Compound	Space group	System	Theory	V/N [Å³/atom]
Hg6SSe4Te	P3m1	-	PET-OMat-S (machine-learned potential)	31
WReO6	P4/mmm	+3% uniaxial strain along [001]	AM05	14